DFT results

In2TiO5 in Pnma; r²SCAN; net spin moment: 0.0 μ_B/atom
Nb4AlC3 MAX phase; GGA-PBEsol; net spin moment: 0.0 μ_B/atom
ScZr3N in Pmn2_1; r²SCAN; net spin moment: 0.0 μ_B/atom
Sr2Ag3In in Cm; r2SCAN+rVV10; net spin moment: 0.0 μ_B/atom
MgSi in P2_1/m; GGA-PBEsol; net spin moment: 0.0 μ_B/atom
Hg7Cd24PtTe32 in P2; r2SCAN+rVV10; net spin moment: 0.0 μ_B/atom
ThMn2Ge2 in I4/mmm; r²SCAN; net spin moment: 0.0 μ_B/atom
LiTa11Si24 in C2; r²SCAN; net spin moment: 0.0 μ_B/atom
Co3Pd4 in I4/mmm; r²SCAN; net spin moment: 1.0 μ_B/atom
SrMnHf7O16 in P1; PBE0 (remark: the magnetic order is undecided); net spin moment: 0.2 μ_B/atom
ordered In0.25Al1.75Te4O11 in P1; r2SCANh; net spin moment: 0.0 μ_B/atom
Cu16Zn8Sn7RuSe24S8 in P1; r²SCAN; net spin moment: 0.0 μ_B/atom